Computed values

Calculations on CsIn<sub>3</sub> (No. 119) (-0.5% uniaxial strain along [001]) with revTPSS (remark: doubtful: the gap is so narrow that the bands may be crossed or inverted) yield a calculated E<sub>g</sub> (direct) of 0.214 eV.
Calculations on tetragonal CHN (No. 107) (at 3 GPa) with HSE06+D3 yield a calculated E<sub>g</sub> (direct) of 7.898 eV.
Calculations on wurtzite-derived Mg<sub>2</sub>N<sub>3</sub>P (+1.2% uniaxial strain along [010]) with RS-DDH yield a calculated E<sub>g</sub> (direct) of 6.438 eV.
Calculations on Al5GaP5As (Pmm2) (+6.75% shear strain between [001] and [010]) with GLLB-SC yield a calculated E<sub>g</sub> (direct) of 2.167 eV.
Calculations on rutile germanium dioxide (No. 136) with GW (G0W0 from PBE) yield a calculated E<sub>g</sub> (direct) of 3.263 eV. Experimentally, GeO2 (P42/mnm) has a band gap of 4.68 eV (rutile).
Calculations on AlBN<sub>2</sub> (No. 156) (+0.75% biaxial strain in the (0001) plane) with LDA yield a calculated E<sub>g</sub> (direct) of 5.371 eV.
Calculations on Ba2SrWO6 (C2/m) with HSE yield a calculated E<sub>g</sub> (direct) of 4.476 eV.
With PBEsol+D3(BJ), we obtain for Ag<sub>4</sub>F<sub>3</sub>H (No. 221) a calculated E<sub>g</sub> (direct) of 0.660 eV.